We ran r2SCAN+rVV10 on a surface O atom (bonded to 5 La; 3.3 Å below the adsorbate-free surface's top heavy atom) beside reacted XeF2 (split into Xe (with no bond to the surface) and 2 × F (on La)) on hydroxylated hexagonal La2O3(0001), with 10.0 OH per nm² (coverage 0.83 per nm²) (remark: one of several forms of this termination; the surface is metastable, as it has a lower form; other products may be lower) and found that its shortest O–La bond length is 2.42 Å and its distance from O to its farthest bonded La neighbor is 3.09 Å.